Relaxed structures from a DFT study of Cr on Si's site at the Lomer edge dislocation in Si (Fd-3m)

They can include metastable forms and reference structures, such as a clean host or a free molecule. Learned potentials proposed many of the starting structures, and made any amorphous part.

The defect in the dipole's cell (CrSi559, charge -1, net moment 3 μB), relaxed in r2SCAN:
560
Lattice="19.118 -19.3038 -1.9265 19.1181 19.3038 1.9234 0 0 15.3992" pbc="T T T"
Si 29.314 -4.578 -0.066
Si 19.208 -17.246 0
Si 21.222 -15.864 -0.001
Si 17.4 -15.835 0.003
Si 15.891 -11.686 -0.001
Si 19.629 -11.739 -0.001
Si 23.47 -11.73 -0.002
Si 12.125 -11.564 -0.001
Si 25.446 -10.363 -0.002
Si 14.047 -10.299 -0.001
Si 17.78 -10.323 -0.001
Si 21.55 -10.344 -0.002
Si 8.275 -6.477 0
Si 12.113 -6.476 0
Si 15.821 -6.314 0
Si 19.521 -6.197 0
Si 23.388 -6.164 0
Si 27.35 -6.02 -0.007
Si 31.275 -6.022 -0.005
Si 10.194 -5.241 0
Si 6.494 -5.026 0
Si 13.894 -5.026 0
Si 17.569 -4.817 -0.001
Si 21.381 -4.806 -0.003
Si 25.27 -4.732 -0.013
Si 33.354 -4.732 -0.012
Si 9.004 -1.245 0
Si 11.385 -1.246 0
Si 5.42 -0.764 0.001
Si 14.968 -0.763 0
Si 1.555 -0.706 0.001
Si 18.833 -0.706 0
Si 22.697 -0.661 -0.001
Si 35.927 -0.66 -0.002
Si 26.596 -0.542 -0.023
Si 32.028 -0.542 -0.023
Si 18.853 -18.592 1.923
Si 17.585 -14.483 1.927
Si 21.398 -14.493 1.924
Si 19.534 -13.104 1.925
Si 23.397 -13.132 1.924
Si 15.822 -13 1.923
Si 10.194 -9.018 1.925
Si 14.047 -9.016 1.925
Si 17.778 -8.988 1.925
Si 21.548 -8.954 1.924
Si 25.446 -8.929 1.923
Si 29.312 -8.911 1.918
Si 8.264 -7.752 1.925
Si 12.124 -7.751 1.925
Si 15.889 -7.627 1.925
Si 19.621 -7.565 1.924
Si 23.463 -7.567 1.923
Si 27.366 -7.473 1.915
Si 10.194 -3.994 1.925
Si 6.586 -3.724 1.925
Si 13.803 -3.724 1.924
Si 17.383 -3.46 1.924
Si 21.207 -3.434 1.922
Si 25.155 -3.339 1.916
Si 33.47 -3.339 1.916
Si 29.312 -3.105 1.877
Si 8.506 -2.478 1.924
Si 11.882 -2.479 1.925
Si 4.991 -2.098 1.925
Si 15.397 -2.098 1.924
Si 19.19 -2.051 1.924
Si 23.047 -2.017 1.921
Si 35.577 -2.017 1.92
Si 27.044 -1.884 1.903
Si 31.58 -1.885 1.903
Si 7.943 1.899 1.925
Si 12.445 1.898 1.925
Si 3.945 2.025 1.926
Si 16.443 2.025 1.925
Si 20.299 2.058 1.925
Si 24.084 2.107 1.93
Si 34.54 2.107 1.928
Si 27.625 2.459 1.91
Si 30.999 2.458 1.91
Si 10.194 3.117 1.925
Si 6.048 3.347 1.925
Si 14.339 3.347 1.925
Si 18.284 3.44 1.925
Si 22.106 3.469 1.929
Si 25.703 3.71 1.92
Si 32.92 3.71 1.92
Si 29.312 3.977 1.917
Si 8.258 7.492 1.924
Si 12.13 7.492 1.924
Si 16.036 7.573 1.925
Si 19.878 7.565 1.924
Si 23.614 7.618 1.923
Si 27.381 7.74 1.923
Si 10.194 8.938 1.922
Si 14.06 8.94 1.924
Si 17.956 8.959 1.924
Si 21.726 8.982 1.923
Si 25.458 9.005 1.923
Si 29.312 9.006 1.923
Si 23.686 12.99 1.924
Si 16.119 13.139 1.926
Si 19.985 13.107 1.926
Si 18.125 14.498 1.923
Si 21.937 14.486 1.924
Si 19.202 -17.249 3.848
Si 21.218 -15.866 3.848
Si 17.392 -15.843 3.848
Si 15.889 -11.688 3.849
Si 19.63 -11.738 3.849
Si 23.47 -11.729 3.849
Si 12.123 -11.567 3.849
Si 25.447 -10.362 3.848
Si 14.046 -10.301 3.849
Si 17.778 -10.325 3.849
Si 21.55 -10.344 3.849
Si 8.274 -6.476 3.85
Si 12.114 -6.476 3.849
Si 15.824 -6.313 3.849
Si 19.527 -6.195 3.848
Si 23.394 -6.163 3.847
Si 27.35 -6.024 3.84
Si 31.274 -6.025 3.84
Si 10.194 -5.24 3.849
Si 6.492 -5.025 3.85
Si 13.896 -5.026 3.849
Si 17.574 -4.817 3.848
Si 21.39 -4.805 3.847
Si 25.284 -4.733 3.843
Si 33.34 -4.733 3.844
Si 29.312 -4.555 3.829
Si 9.004 -1.245 3.849
Si 11.385 -1.245 3.85
Si 14.973 -0.764 3.849
Si 1.545 -0.708 3.85
Si 18.843 -0.708 3.849
Si 22.716 -0.667 3.847
Si 35.908 -0.666 3.846
Si 26.658 -0.549 3.84
Si 31.966 -0.549 3.84
Si 7.548 0.547 3.849
Si 12.839 0.547 3.849
Si 3.608 0.67 3.85
Si 16.779 0.67 3.849
Si 20.653 0.712 3.848
Si 24.524 0.767 3.847
Si 34.101 0.767 3.846
Si 28.12 1.238 3.844
Si 30.504 1.237 3.845
Si 10.194 4.579 3.85
Si 6.173 4.746 3.85
Si 14.215 4.745 3.85
Si 18.108 4.811 3.85
Si 25.61 5.014 3.845
Si 33.013 5.014 3.845
Si 29.312 5.225 3.843
Si 8.233 6.044 3.849
Si 12.155 6.044 3.849
Si 23.683 6.305 3.847
Si 27.393 6.463 3.847
Si 31.23 6.463 3.846
Si 21.728 10.316 3.849
Si 25.459 10.288 3.849
Si 16.044 11.736 3.849
Si 19.885 11.739 3.85
Si 23.617 11.677 3.849
Si 12.141 11.829 3.842
Si 22.123 15.844 3.849
Si 18.299 15.87 3.848
Si 20.316 17.252 3.848
Si 5.415 -0.765 3.85
Si 21.922 4.821 3.852
Si 16.108 6.172 3.85
Si 19.972 6.199 3.851
Si 17.958 10.349 3.85
Si 14.061 10.373 3.85
Si 18.853 -18.592 5.773
Si 17.584 -14.484 5.77
Si 21.398 -14.494 5.772
Si 19.533 -13.106 5.772
Si 23.397 -13.133 5.772
Si 15.822 -13.001 5.775
Si 10.194 -9.018 5.774
Si 14.048 -9.015 5.773
Si 17.78 -8.987 5.773
Si 21.551 -8.952 5.773
Si 25.451 -8.924 5.773
Si 29.312 -8.914 5.773
Si 8.263 -7.751 5.774
Si 12.124 -7.751 5.774
Si 15.89 -7.627 5.774
Si 19.623 -7.563 5.773
Si 23.467 -7.563 5.773
Si 27.377 -7.467 5.772
Si 10.194 -3.994 5.774
Si 6.585 -3.723 5.774
Si 13.804 -3.724 5.774
Si 17.385 -3.46 5.773
Si 21.211 -3.435 5.773
Si 25.16 -3.34 5.772
Si 33.465 -3.341 5.773
Si 29.312 -3.105 5.772
Si 8.506 -2.478 5.774
Si 11.883 -2.479 5.774
Si 4.989 -2.099 5.775
Si 15.399 -2.098 5.773
Si 19.194 -2.052 5.774
Si 23.052 -2.019 5.773
Si 35.572 -2.019 5.772
Si 27.053 -1.89 5.772
Si 31.571 -1.89 5.773
Si 7.941 1.898 5.774
Si 12.447 1.898 5.774
Si 3.942 2.024 5.775
Si 16.446 2.024 5.774
Si 20.304 2.055 5.773
Si 24.101 2.097 5.773
Si 34.524 2.098 5.772
Si 27.624 2.47 5.772
Si 31 2.468 5.773
Si 10.194 3.116 5.774
Si 6.047 3.347 5.774
Si 14.341 3.346 5.774
Si 18.288 3.438 5.774
Si 22.115 3.461 5.774
Si 25.702 3.716 5.773
Si 32.921 3.716 5.772
Si 29.312 3.985 5.773
Si 8.259 7.494 5.774
Si 12.129 7.493 5.774
Si 16.036 7.574 5.776
Si 19.877 7.566 5.774
Si 23.616 7.617 5.773
Si 27.382 7.737 5.773
Si 10.194 8.941 5.771
Si 14.059 8.941 5.775
Si 17.956 8.959 5.775
Si 21.728 8.98 5.774
Si 25.46 9.003 5.773
Si 29.312 9.005 5.773
Si 23.683 12.991 5.773
Si 16.113 13.14 5.773
Si 19.979 13.108 5.774
Si 18.116 14.499 5.773
Si 21.932 14.486 5.773
Si 19.207 -17.246 7.697
Si 21.222 -15.864 7.697
Si 17.4 -15.836 7.694
Si 15.891 -11.687 7.699
Si 19.629 -11.74 7.697
Si 23.47 -11.73 7.696
Si 12.125 -11.564 7.699
Si 25.447 -10.363 7.696
Si 14.047 -10.299 7.698
Si 17.779 -10.324 7.698
Si 21.549 -10.345 7.696
Si 8.274 -6.476 7.699
Si 12.114 -6.476 7.699
Si 15.823 -6.313 7.698
Si 19.527 -6.195 7.698
Si 23.394 -6.163 7.699
Si 27.35 -6.024 7.705
Si 31.274 -6.025 7.705
Si 10.194 -5.24 7.699
Si 6.492 -5.025 7.699
Si 13.896 -5.026 7.699
Si 17.574 -4.817 7.698
Si 21.39 -4.805 7.699
Si 25.284 -4.733 7.701
Si 33.34 -4.733 7.702
Si 29.312 -4.555 7.715
Si 9.004 -1.245 7.699
Si 11.385 -1.245 7.699
Si 5.414 -0.765 7.699
Si 14.973 -0.764 7.698
Si 1.545 -0.708 7.699
Si 18.843 -0.708 7.698
Si 22.716 -0.667 7.699
Si 35.908 -0.666 7.697
Si 26.658 -0.549 7.706
Si 31.966 -0.549 7.705
Si 7.548 0.546 7.699
Si 12.839 0.547 7.699
Si 3.608 0.67 7.699
Si 16.779 0.67 7.698
Si 20.653 0.712 7.698
Si 24.524 0.767 7.699
Si 34.1 0.767 7.698
Si 28.119 1.238 7.7
Si 30.503 1.237 7.701
Si 10.194 4.579 7.699
Si 6.173 4.746 7.698
Si 14.215 4.746 7.699
Si 18.109 4.809 7.698
Si 21.922 4.82 7.695
Si 25.611 5.014 7.701
Si 33.013 5.013 7.7
Si 29.312 5.224 7.702
Si 8.233 6.044 7.698
Si 12.154 6.044 7.699
Si 16.109 6.17 7.698
Si 19.973 6.198 7.697
Si 23.683 6.304 7.699
Si 27.393 6.463 7.699
Si 31.23 6.463 7.699
Si 21.726 10.318 7.698
Si 25.459 10.289 7.698
Si 14.056 10.38 7.699
Si 17.955 10.35 7.699
Si 16.039 11.74 7.699
Si 19.882 11.741 7.698
Si 23.616 11.678 7.698
Si 12.129 11.837 7.699
Si 22.12 15.843 7.698
Si 18.294 15.869 7.699
Si 20.312 17.251 7.698
Si 18.865 -18.589 9.622
Si 17.585 -14.484 9.622
Si 21.399 -14.494 9.622
Si 19.534 -13.105 9.622
Si 23.397 -13.132 9.622
Si 15.823 -13 9.624
Si 10.194 -9.018 9.624
Si 14.047 -9.015 9.623
Si 17.779 -8.988 9.623
Si 21.548 -8.955 9.621
Si 25.446 -8.93 9.621
Si 29.312 -8.911 9.626
Si 8.264 -7.751 9.624
Si 12.124 -7.751 9.623
Si 15.89 -7.627 9.623
Si 19.621 -7.565 9.622
Si 23.462 -7.568 9.622
Si 27.365 -7.474 9.63
Si 10.194 -3.994 9.624
Si 6.586 -3.724 9.624
Si 13.803 -3.724 9.623
Si 17.383 -3.46 9.623
Si 21.207 -3.434 9.624
Si 25.155 -3.339 9.629
Si 33.47 -3.339 9.629
Si 8.506 -2.479 9.623
Si 11.882 -2.479 9.624
Si 4.991 -2.098 9.624
Si 15.397 -2.098 9.623
Si 19.19 -2.052 9.623
Si 23.047 -2.017 9.625
Si 35.577 -2.017 9.624
Si 27.044 -1.884 9.643
Si 31.58 -1.885 9.642
Si 7.942 1.898 9.623
Si 12.445 1.898 9.623
Si 3.945 2.025 9.623
Si 16.443 2.025 9.622
Si 20.299 2.057 9.622
Si 24.084 2.107 9.617
Si 34.539 2.107 9.616
Si 27.624 2.459 9.635
Si 30.999 2.458 9.635
Si 10.194 3.116 9.623
Si 6.048 3.347 9.623
Si 14.339 3.347 9.623
Si 18.285 3.439 9.623
Si 22.106 3.468 9.619
Si 25.703 3.71 9.625
Si 32.92 3.709 9.625
Si 29.312 3.977 9.628
Si 8.259 7.493 9.624
Si 12.129 7.493 9.624
Si 16.036 7.573 9.622
Si 19.878 7.564 9.622
Si 23.615 7.618 9.623
Si 27.381 7.74 9.623
Si 10.194 8.941 9.626
Si 14.059 8.941 9.622
Si 17.956 8.958 9.623
Si 21.726 8.981 9.622
Si 25.459 9.004 9.622
Si 29.312 9.005 9.622
Si 23.683 12.991 9.622
Si 16.113 13.14 9.625
Si 19.979 13.108 9.623
Si 18.116 14.499 9.624
Si 21.932 14.486 9.623
Si 29.313 -3.105 9.667
Si 19.208 -17.246 11.548
Si 21.222 -15.864 11.547
Si 17.399 -15.837 11.548
Si 15.891 -11.686 11.548
Si 19.629 -11.739 11.548
Si 23.47 -11.73 11.547
Si 12.125 -11.564 11.549
Si 25.446 -10.364 11.547
Si 14.047 -10.299 11.548
Si 17.78 -10.323 11.548
Si 21.55 -10.344 11.547
Si 8.275 -6.476 11.549
Si 12.113 -6.476 11.548
Si 15.821 -6.314 11.548
Si 19.521 -6.197 11.546
Si 23.388 -6.164 11.545
Si 10.194 -5.24 11.548
Si 6.494 -5.025 11.549
Si 13.894 -5.026 11.548
Si 17.569 -4.817 11.548
Si 21.381 -4.806 11.548
Si 9.004 -1.245 11.548
Si 11.385 -1.246 11.549
Si 5.42 -0.764 11.549
Si 14.968 -0.763 11.547
Si 1.555 -0.706 11.548
Si 18.833 -0.706 11.547
Si 22.697 -0.661 11.548
Si 35.927 -0.66 11.546
Si 7.551 0.547 11.548
Si 12.836 0.547 11.548
Si 3.614 0.671 11.549
Si 16.773 0.671 11.547
Si 20.641 0.714 11.547
Si 24.499 0.783 11.538
Si 34.125 0.782 11.538
Si 10.194 4.579 11.548
Si 6.173 4.746 11.548
Si 14.215 4.745 11.548
Si 18.107 4.811 11.548
Si 21.922 4.82 11.547
Si 25.609 5.015 11.549
Si 33.014 5.014 11.548
Si 29.312 5.229 11.548
Si 8.233 6.044 11.549
Si 12.155 6.043 11.549
Si 16.108 6.171 11.548
Si 19.973 6.198 11.548
Si 23.682 6.305 11.548
Si 27.392 6.464 11.548
Si 31.232 6.465 11.547
Si 17.958 10.348 11.547
Si 21.727 10.317 11.547
Si 25.459 10.289 11.547
Si 14.061 10.373 11.547
Si 16.044 11.735 11.549
Si 19.884 11.739 11.547
Si 23.617 11.677 11.547
Si 22.123 15.844 11.548
Si 18.299 15.87 11.549
Si 20.316 17.252 11.548
Si 27.35 -6.021 11.551
Si 31.275 -6.022 11.551
Si 25.27 -4.732 11.557
Si 33.354 -4.733 11.558
Si 29.312 -4.579 11.609
Si 26.596 -0.541 11.568
Si 32.028 -0.542 11.568
Si 28.113 1.21 11.556
Si 30.51 1.209 11.557
Si 12.14 11.829 11.556
Si 18.865 -18.589 13.475
Si 17.585 -14.484 13.474
Si 21.399 -14.494 13.473
Si 19.534 -13.105 13.473
Si 23.397 -13.132 13.472
Si 15.823 -13 13.473
Si 10.194 -9.017 13.474
Si 14.048 -9.015 13.473
Si 17.78 -8.987 13.473
Si 21.549 -8.953 13.472
Si 25.448 -8.929 13.472
Si 29.312 -8.913 13.472
Si 8.263 -7.751 13.474
Si 12.124 -7.751 13.473
Si 15.89 -7.626 13.473
Si 19.622 -7.563 13.473
Si 23.464 -7.565 13.472
Si 27.368 -7.474 13.472
Si 10.194 -3.995 13.474
Si 6.592 -3.725 13.474
Si 13.797 -3.725 13.474
Si 17.363 -3.461 13.473
Si 21.16 -3.437 13.473
Si 25.048 -3.325 13.472
Si 33.576 -3.326 13.472
Cr 29.312 -2.898 13.471
Si 8.509 -2.478 13.473
Si 11.879 -2.479 13.474
Si 5.003 -2.098 13.474
Si 15.385 -2.097 13.473
Si 19.162 -2.051 13.473
Si 22.981 -2.023 13.473
Si 35.642 -2.022 13.472
Si 26.907 -1.913 13.472
Si 31.716 -1.915 13.473
Si 7.943 1.899 13.474
Si 12.445 1.898 13.474
Si 3.946 2.025 13.474
Si 16.443 2.025 13.473
Si 20.298 2.058 13.473
Si 24.087 2.105 13.473
Si 34.537 2.105 13.472
Si 27.627 2.465 13.472
Si 30.996 2.463 13.473
Si 10.194 3.116 13.474
Si 6.049 3.347 13.474
Si 14.339 3.347 13.474
Si 18.284 3.44 13.473
Si 22.107 3.466 13.473
Si 25.702 3.711 13.473
Si 32.921 3.71 13.472
Si 29.312 3.983 13.472
Si 8.258 7.492 13.474
Si 12.13 7.492 13.474
Si 16.036 7.573 13.473
Si 19.878 7.565 13.473
Si 23.614 7.618 13.473
Si 27.381 7.74 13.473
Si 10.194 8.938 13.476
Si 14.06 8.94 13.474
Si 17.956 8.959 13.474
Si 21.726 8.982 13.473
Si 25.458 9.005 13.473
Si 29.312 9.005 13.472
Si 23.686 12.99 13.472
Si 16.119 13.139 13.471
Si 19.984 13.107 13.472
Si 18.125 14.498 13.474
Si 21.937 14.487 13.473
Si 7.551 0.548 15.399
Si 12.836 0.548 15.399
Si 3.614 0.671 15.4
Si 16.773 0.672 15.399
Si 20.641 0.715 15.399
Si 24.499 0.783 15.408
Si 34.125 0.783 15.406
Si 28.113 1.21 15.387
Si 30.51 1.209 15.388
Si 10.194 4.579 15.399
Si 6.173 4.746 15.399
Si 14.215 4.745 15.399
Si 18.108 4.81 15.399
Si 21.922 4.82 15.399
Si 25.609 5.015 15.396
Si 33.015 5.014 15.396
Si 29.312 5.229 15.396
Si 8.233 6.043 15.399
Si 12.155 6.043 15.399
Si 16.108 6.171 15.399
Si 19.973 6.199 15.399
Si 23.682 6.305 15.397
Si 27.392 6.465 15.397
Si 31.232 6.465 15.397
Si 17.957 10.35 15.399
Si 21.726 10.318 15.398
Si 25.459 10.289 15.398
Si 14.059 10.375 15.398
Si 16.042 11.738 15.399
Si 19.884 11.741 15.398
Si 23.616 11.678 15.398
Si 12.138 11.83 15.399
Si 22.142 15.842 15.398
Si 18.346 15.867 15.398
Si 20.343 17.252 15.398
